Computed values

Nb3VO10 (P21/c) by DFT (r2SCAN) → density 4.98 g/cm³, energy above competing phases 36 meV/atom, cohesive energy 6.51 eV/atom
Be3ZnGa4As4Te4 (P2221) by DFT (r2SCAN) → density 5.23 g/cm³, energy above competing phases 33 meV/atom, cohesive energy 3.23 eV/atom
AlSr$_2$LiAs$_2$Se (P2/m) by DFT (r2SCAN) → density 4.14 g/cm³, energy above competing phases 6 meV/atom, cohesive energy 3.86 eV/atom
Au5Zn (R32) by DFT (r2SCAN) → density 17.09 g/cm³, energy above competing phases 29 meV/atom, cohesive energy 3.17 eV/atom, states at Fermi level 0.28 per eV per atom
CoCaSi$_2$ (Cmcm) by DFT (r2SCAN) → density 3.89 g/cm³, energy above competing phases 58 meV/atom, cohesive energy 4.52 eV/atom, states at Fermi level 0.34 per eV per atom
MgAu2HfO4 (Pbcn) by DFT (r2SCAN) → density 10.13 g/cm³, energy above competing phases 64 meV/atom, cohesive energy 5.43 eV/atom
Nb$_6$Zr$_{13}$Hf$_8$N$_{27}$ (Fm$\bar{3}$m) by DFT (r2SCAN) → density 9.39 g/cm³, energy above competing phases 76 meV/atom, cohesive energy 7.17 eV/atom, states at Fermi level 0.34 per eV per atom
B$_{37}$N$_{35}$ (P1) by DFT (r2SCAN) → density 2.19 g/cm³, energy above competing phases 62 meV/atom, cohesive energy 6.79 eV/atom